DFT results

According to MS2, a two-dimensional (2D) nanosheet of HfNbS4 (keeping the HfNbSe4 lattice) has a theoretical band gap of 0.0 eV.
At the PBEsol level, Ta2GeSn (P3m1) (remark: doubtful: the cell is unstable against strain in DFT) shows a second-order elastic constant C11 of 80.47 GPa, a second-order elastic constant C12 of 105.2 GPa, a second-order elastic constant C13 of 86.92 GPa, a second-order elastic constant C33 of 292.6 GPa and a second-order elastic constant C44 of 19.41 GPa.
At the PET-OMat-S (machine-learned potential) level, Co2Th (P6/mmm) shows a bulk modulus B_0 of 102 GPa.
At the PBE level, a sheet of MoTeSe (remark: doubtful) shows a VBM depth below vacuum of 4.9 eV.
At the MACE-MPA-0 (machine-learned potential) level, ordered InP0.5As0.5 (Cm) (+1% strain applied along the [100] axis) shows an energy relative to the unstrained structure of 0.620 meV per atom and a uniaxial stress (tension positive) of 0.691 GPa.
At the PBEsol level, AgLiNb2O6 (R3) shows a theoretical E_g (direct) of 2.522 eV.
According to PBE, CsMn2O6Y (P-6m2) has a cell volume per atom of 13 Å^3/atom.
At the rigid-ion Morse (force field) level, ordered Sn0.5Si0.5O2 (Ima2) shows a lowest Γ-point phonon frequency excluding acoustic modes (imaginary reported as negative) of -89.72 1/cm.
According to PBE+D3(BJ), As3GaIn3P (Pmm2) (biaxial ε_∥ = -3%, (001) plane) has an energy relative to the unstrained structure of 13.69 meV per atom and a half-trace of the in-plane stress tensor (compression negative) of -2.772 GPa.
According to MACE-MPA-0 (machine-learned potential), LaLu2NbO7 (Cmcm) (remark: without LO-TO splitting) has an ω_max(Γ) of 857 1/cm.
At the r²SCAN level, K2O6SnW (Fm-3m) (remark: doubtful) shows a conduction-band effective mass of 1.88 m_0.
At the r²SCAN level, As2Ga3P (Cc) (biaxial ε_∥ = +2.25%, (010) plane) shows a longest P bond length in the first coordination shell of 2.422 angstrom and an ε_zz (z normal to the (010) plane) of -1.023 %.